We ran r2SCAN, against HSE06's band edges on a thallium monovacancy in rhombohedral TlAlO2 (thallium aluminum oxide) in R32, no. 155 and found that its EC − ED is 3.41 eV, its acceptor ionization energy is 0.69 eV and its distance of the deepest charge transition level from the closer band edge is 0.69 eV.

When an oxygen monovacancy in tetragonal CaCdO2 (calcium cadmium oxide) in I41/amd, no. 141 is calculated with r2SCAN, against HSE06's band edges, the EC − ED is 0.53 eV and the distance of the deepest charge transition level from the closer band edge is 0.87 eV.